Simulation summary

ordered Ga0.5Al0.5P [P-4m2, no. 115], Zn_Ga center, 1/8 substitution
functional: DFT-PBEsol
remark: doubtful
energy of substitution: 1.02 eV

Ge1 Nb1 Sb1 [P4/nmm, no. 129], (100) facet, film thickness 3.7 Å
functional: DFT-PBEsol
specific surface energy: 1.60 J/m^2

ordered ZnSe0.5Te0.5 [R3m, no. 160], Cd_Zn center (next to 1 Se and 3 Te), 1/14 substitution
functional: HSE06@PBE
calculated largest eigenvalue gap in the neighborhood of the Fermi level: 1.268 eV
calculated electronic gap between occupied and empty levels: 1.268 eV
experimental value: undoped ZnSe0.5Te0.5 (alloy, F-43m): band gap 2.12 eV

Ca-Bi compound CaBi2, thin (001)-oriented layer, thickness ≈ 9 Å, La substituted for the outermost Ca
functional: DFT-PBEsol
remark: doubtful
density of states within about 0.2 eV of the Fermi energy: 0.546 states/eV per atom